1. orthorhombic titanium disilicide [Fddd], In_Ti, a < b < c: DFT (r2SCAN) (remark: not checked against measurements) E_f − E_f,min for In sites, Ti-rich limit bounded by zero native defect formation energy 3.34 eV, E_f − E_f,min for In sites, Si-rich limit bounded by zero native defect formation energy 0.00 eV, relative formation energy of In (most stable site = 0) at chemical potentials midway between the two limits 0.60 eV